First-principles data

PBEsol run on single Mo adatom on one pseudomorphic layer of Re grown on Ru(0001) (remark: not checked against measurements; the added element's arrangement is assumed) finished: minimum activation energy for surface diffusion by hopping = 0.505 eV